HSE06 on r²SCAN+rVV10 geometries predicts that a (001) superlattice composed of the perovskites BaTiO3 and BaZrO3 (1:1 cation layers per repeat, no external stress) (remark: not checked against measurements) has a relative energy ΔE referenced to 0.5 perovskite BaTiO3 and 0.5 perovskite BaZrO3 of 11.3 meV per formula unit.